Simulation summary

* Fe₄GaTe [No. 189]: DFT (r2SCAN) E_form 0.05 eV atom⁻¹
* Ag8NbP7N16 [C2]: hybrid DFT (HSE06) theoretical SOC-corrected band gap 3.14 eV, mass per unit volume 6.31 g/cm^3, energy above the lowest-energy combination of other phases 169 meV/atom
* Mg2SnSiN4 [Pc]: an optimally tuned hybrid with spin-orbit coupling theoretical bandgap energy 4.17 eV
* Sr₂BeMnO₅ [No. 74]: DFT (r2SCAN) highest magnetic moment on any atom 2.46 μB, magnetization 0.00 T, magnetic energy difference ΔE = E_other − EFM (lowest-energy other order) -42 meV per magnetic atom